First-principles data

CdMgO$_4$Zn$_2$ (I$\bar{4}$m2, tetragonal), (100) surface, 4.4 Å thick layer | HSE06 | ionization potential: 5.36 eV